Within GFN1-xTB (tight binding), Al4In3P4As3 (space group R3m) is found to have a bulk modulus of 64 GPa.

Within DFT (r2SCAN), GaBN2 (space group P-4m2) is found to have a bulk modulus of 268 GPa.

Within PET-OMAD-S (machine-learned potential), InAlSb2 (space group P3m1) is found to have a bulk modulus of 46 GPa.

Within DFT (PBEsol), BiAl3AsSb (space group P3m1) is found to have a bulk modulus of 54 GPa.